Calculated properties

Within vdW-DF3-opt2, monoclinic Bi(IO3)2Cl [C2] is found to have an enthalpy of formation of -0.63 eV atom⁻¹.